DFT results

Ba2Si3O8 (P21), +0.75% biaxial strain in the (001) plane | DFT-r2SCAN | longest O bond length in the first coordination shell 1.671 angstrom | perpendicular strain ε⊥ along the (001) normal -0.547 %
Ni4Ti2HfSb4 (Ama2), on the lattice of HfTi2Pt4Sb4 | DFT-r2SCAN | computed band gap 0.6 eV